Calculated properties

crystal	system	method	remark	log10 of an upper bound on the high-pressure rate constant in s⁻¹ (200 °C)	log10 of an upper bound on the high-pressure rate constant in s⁻¹ (300 °C)	log10 of an upper bound on the high-pressure rate constant in s⁻¹ (400 °C)
gas-phase reaction GeCl3(iPr-amd) → GeCl3 + iPr-amd	iPr-amd: N,N'-diisopropylacetamidinato	a collision-limit estimate on PBE0-D3(BJ)	not checked against measurements	-13.3	-7.3	-3.1
gas-phase reaction SbEt3 → SbEt2 + Et	-	a collision-limit estimate on r2SCAN-D4//PBE0-D3(BJ)	not checked against measurements	-3.0	1.1	3.9
gas-phase reaction Hf(hmds)(OMe)3 → Hf(OMe)3 + hmds	hmds: bis(trimethylsilyl)amido	a collision-limit estimate on ωB97M-V//PBE0-D3(BJ)	not checked against measurements	-29.8	-20.7	-14.3
gas-phase reaction SiF3 → SiF2 + F	-	a collision-limit estimate on ωB97M(2)//PBE0-D3(BJ)	not checked against measurements	-29.8	-21.7	-16.0
the gas-phase reaction ScCp3 → ScCp2 + Cp	-	a collision-limit estimate on r2SCAN-D4//PBE0-D3(BJ)	not checked against measurements	-10.4	-4.9	-1.1
gas-phase reaction Co(iPr-amd)2 → Co(iPr-amd) + iPr-amd	iPr-amd: N,N'-diisopropylacetamidinato	a collision-limit estimate on ωB97M(2)//PBE0-D3(BJ)	not checked against measurements	-24.0	-16.2	-10.6
gas-phase reaction Ru(CO)3 → Ru(CO)2 + CO	-	a collision-limit estimate on PBE0-D3(BJ)	not checked against measurements; a ground state's spin is unsure	-1.8	1.6	3.9
the gas-phase reaction Si(SiCl3)(OMe)3 → Si(OMe)3 + SiCl3	-	a collision-limit estimate on ωB97M-V//PBE0-D3(BJ)	not checked against measurements	-19.0	-12.2	-7.4
gas-phase reaction GeH2(py) → GeH2 + pyridine	py: pyridine	a collision-limit estimate on PBE0-D3(BJ)	not checked against measurements	4.7	6.9	8.4
gas-phase reaction Pt(CO)3(PH3) → Pt(CO)3 + PH3	-	a collision-limit estimate on CCSD(T)//PBE0-D3(BJ)	not checked against measurements	11.2	12.3	13.1
gas-phase reaction MgCp(OiPr) → MgCp + OiPr	-	a collision-limit estimate on PBE0-D3(BJ)	not checked against measurements	-23.8	-16.5	-11.4
gas-phase reaction GeEt2 → GeEt + Et	-	a collision-limit estimate on CCSD(T)//PBE0-D3(BJ)	not checked against measurements	-8.5	-3.6	-0.1
gas-phase reaction SiPh(OMe)3 → Si(OMe)3 + Ph	-	a collision-limit estimate on r2SCAN-D4//PBE0-D3(BJ)	not checked against measurements	-25.5	-17.6	-12.1
gas-phase reaction BMe2Cl → BMeCl + Me	-	a collision-limit estimate on PBE0-D3(BJ)	not checked against measurements	-28.2	-20.0	-14.2
gas-phase reaction Ge(NHtBu)4 → Ge(NHtBu)3 + NHtBu	-	a collision-limit estimate on ωB97M-V//PBE0-D3(BJ)	not checked against measurements	-14.6	-8.5	-4.1
the gas-phase reaction ScCp2(tBu) → ScCp2 + tBu	-	a collision-limit estimate on CCSD(T)//PBE0-D3(BJ)	not checked against measurements	-3.3	0.9	3.8
gas-phase reaction InCl2(NMe2) → InCl(NMe2) + Cl	-	a collision-limit estimate on PBE0-D3(BJ)	not checked against measurements	-20.8	-14.0	-9.2
gas-phase reaction Ru(C2H4)(CO)4 → Ru(CO)4 + C2H4	-	a collision-limit estimate on r2SCAN-D4//PBE0-D3(BJ)	not checked against measurements	4.6	7.0	8.7
gas-phase reaction TeCl(OtBu) → TeCl + OtBu	-	a collision-limit estimate on ωB97M-V//PBE0-D3(BJ)	not checked against measurements; spin-orbit coupling is treated only roughly	-6.0	-1.7	1.3
gas-phase reaction Ta(NtBu)(OtBu)3 → Ta(NtBu)(OtBu)2 + OtBu	-	a collision-limit estimate on ωB97M-V//PBE0-D3(BJ)	not checked against measurements	-31.9	-22.5	-15.9
gas-phase reaction Y(iPrCp)3 → Y(iPrCp)2 + iPrCp	-	a collision-limit estimate on ωB97M(2)//PBE0-D3(BJ)	not checked against measurements	-23.2	-15.3	-9.9
gas-phase reaction SiF2Cl2 → SiFCl2 + F	-	a collision-limit estimate on r2SCAN-D4//PBE0-D3(BJ)	not checked against measurements	-52.6	-40.3	-31.7
gas-phase reaction Fe(C4H6)(CO)3 → Fe(C4H6)(CO)2 + CO	C4H6: butadiene	a collision-limit estimate on CCSD(T)//PBE0-D3(BJ)	not checked against measurements; a ground state's spin is unsure; a large T1 diagnostic	-2.8	1.1	3.8
gas-phase reaction AlF3(NMe3) → AlF3 + NMe3	-	a collision-limit estimate on ωB97M(2)//PBE0-D3(BJ)	not checked against measurements	-2.6	1.0	3.6
gas-phase reaction Ge(NMe2)3 → Ge(NMe2)2 + NMe2	-	a collision-limit estimate on PBE0-D3(BJ)	not checked against measurements	7.8	9.8	11.2
gas-phase reaction WO2Br2 → WO2Br + Br	-	a collision-limit estimate on ωB97M-V//PBE0-D3(BJ)	not checked against measurements	-22.7	-15.7	-10.9
the gas-phase reaction SnHCl3 → SnCl3 + H	-	a collision-limit estimate on r2SCAN-D4//PBE0-D3(BJ)	not checked against measurements	-13.7	-8.4	-4.6
gas-phase reaction [ZnI2]2 → 2 ZnI2	-	a collision-limit estimate on PBE0-D3(BJ)	not checked against measurements	7.3	8.9	10.1
the gas-phase reaction Ge(allyl)Cl3 → GeCl3 + allyl	-	a collision-limit estimate on ωB97M-V//PBE0-D3(BJ)	not checked against measurements	-9.7	-4.7	-1.2
gas-phase reaction MoOF4 → MoOF3 + F	-	a collision-limit estimate on CCSD(T)//PBE0-D3(BJ)	not checked against measurements	-27.7	-19.6	-13.9
gas-phase reaction As(SiH3)3 → As(SiH3)2 + SiH3	-	a collision-limit estimate on PBE0-D3(BJ)	not checked against measurements	-12.0	-6.6	-2.9
gas-phase reaction [Re(CO)5]2 → 2 Re(CO)5	-	a collision-limit estimate on r2SCAN-D4//PBE0-D3(BJ)	not checked against measurements; the dimer is a loose pair	-3.2	1.0	4.0